MnP-type iridium monosilicide (100) surface in Pnma, d_slab = 11.1 Å / MACE-MPA-0 (machine-learned potential) / surface energy 2.2 J/m²
CoNiSi2 (110) surface in Pmm2, d_slab = 4.4 Å / DFT-PBE / work function 4.9 eV